Formula	Space group	System	Method	Result
GaZn₂NaSe₄	I4̄2m	-	r2SCAN meta-GGA	lattice thermal conductivity along the most conductive direction at 300 K (BTE, r2SCAN) 3.47 W/m·K; relative increase in r²SCAN κ_lat at T = 300 K on removing phonon-isotope scattering 1.7 %
ZrNa₂S₃	C2/m	-	r2SCAN+rVV10	lattice thermal conductivity along the most conductive direction at 300 K (BTE, r2SCAN) 3.08 W/m·K
GaCd₂AgSe₂S₂	Cm	-	r2SCAN+rVV10	lattice thermal conductivity along the most conductive direction at 300 K (BTE, r2SCAN) 1.19 W/m·K
ordered MgTe₀.₅Se₀.₅	R3m	-	r2SCAN+rVV10	lattice thermal conductivity along the most conductive direction at 300 K (BTE, r2SCAN) 12.97 W/m·K
ordered Mg₀.₅Zn₀.₅S	Pna2₁	temperature: 300	r2SCAN meta-GGA	lattice thermal conductivity along the most conductive direction at 300 K (BTE, r2SCAN) 13.45 W/m·K; lattice contribution to the thermal conductivity at 300 K (directional average, single isotope per element, r2SCAN + BTE) 13.15 W/m·K; four-phonon contribution to the total scattering rate of heat-carrying phonons at 300 K (BTE, r2SCAN) 8.5 %; r2SCAN BTE mean free path Λ50 at 50% thermal conductivity accumulation at 300 K 191.2 nm; BTE-calculated LTC along the a axis at 300 K using r2SCAN 12.15 W/m·K; BTE-calculated b-direction phonon thermal conductivity κph at 300 K in r2SCAN 12.62 W/m·K
B20 RuGe	-	-	r2SCAN+rVV10	lattice thermal conductivity along the most conductive direction at 300 K (BTE, r2SCAN) 9.19 W/m·K
3R-CuYO₂	-	-	r2SCAN meta-GGA	lattice thermal conductivity along the most conductive direction at 300 K (BTE, r2SCAN) 24.83 W/m·K
RhTe6Cl3	R-3c	-	r2SCAN+rVV10	lattice thermal conductivity along the most conductive direction at 300 K (BTE, r2SCAN) 2.94 W/m·K
Ga₄GeSb₂Se	I4̄2m	-	r2SCAN+rVV10	lattice thermal conductivity along the most conductive direction at 300 K (BTE, r2SCAN) 10.22 W/m·K
Cd4ZnTe5	R3m	-	r2SCAN+rVV10	lattice thermal conductivity along the most conductive direction at 300 K (BTE, r2SCAN) 3.72 W/m·K
Sr₃GeN₃	R3̄	-	r2SCAN meta-GGA	lattice thermal conductivity along the most conductive direction at 300 K (BTE, r2SCAN) 4.94 W/m·K
Zn₂CdSe₃	Cc	-	r2SCAN+rVV10	lattice thermal conductivity along the most conductive direction at 300 K (BTE, r2SCAN) 6.28 W/m·K
ordered Cd₀.₂₅Zn₀.₇₅S	P4̄3m	-	r2SCAN meta-GGA	lattice thermal conductivity along the most conductive direction at 300 K (BTE, r2SCAN) 14.98 W/m·K; relative increase in r²SCAN κ_lat at T = 300 K on removing phonon-isotope scattering 5.1 %
CaFe2O4-type Y₂SrO₄	-	-	r2SCAN meta-GGA	lattice thermal conductivity along the most conductive direction at 300 K (BTE, r2SCAN) 7.18 W/m·K
CaN₆	Fddd	-	r2SCAN meta-GGA	lattice thermal conductivity along the most conductive direction at 300 K (BTE, r2SCAN) 2.87 W/m·K
PbB₄O₇	Pmn2₁	-	r2SCAN+rVV10	lattice thermal conductivity along the most conductive direction at 300 K (BTE, r2SCAN) 11.74 W/m·K